compound & case & theory & remark & result \\
\hline
free-standing HfO$_2$ slab (parent phase: polar orthorhombic Pca21, orientation: (101), cation layers: 8) & P ∥ c, 1 × (O → 2 Cl) per face, 36 Å² cell & r²SCAN+rVV10 & not checked against measurements; it may have no barrier to the lower form; only metastable & avg. O bond length (O CN = 3, positive polar face) 2.06 Å; average net atomic charge (Bader) of oxygen with 3 cation neighbors at the polarization's positive face -1.31 e \\
free-standing (100) film of 6 cation layers cut from body-centred tetragonal (P42/mnm) ZnO & 2×1 slab supercell, top and bottom each binding 4 H$_2$O per 36 Å² cell, (hkl) in the 5.5 × 5.5 × 3.3 Å setting & r²SCAN+rVV10 & not checked against measurements & mean surface M–(μ_3-O) bond distance 1.92 Å; Bader partial charge averaged over surface oxygen atoms bridging 3 cations -1.27 e; mean surface M–(μ_4-O) bond distance 1.98 Å; Bader partial charge averaged over surface oxygen atoms bridging 4 cations -1.27 e; average bond length of surface OH bonded to 1 metal atom 1.94 Å; average net charge from Bader analysis of surface OH coordinated to 1 metal center -0.67 e \\